Computed values

Task: estimate the DFT-HSE06 result for rhombohedral La2NiZrO6 (R-3, rhombohedral) (on the lattice of La2NiTiO6).
Answer: average distance from each atom to its closest neighbor 2.065 Å and average nearest-neighbor distance at the 6-coordinate Zr site 2.028 Å

Task: estimate the DFT-r2SCAN result for La3Cu3Bi4 (I-43d) (+2% uniaxial strain along [110], other dimensions held).
Answer: average distance from each atom to its closest neighbor 2.891 Å, shortest bond length from La to its first coordination sphere 3.095 Å and longest La–X distance (X = first-shell neighbor) 3.608 Å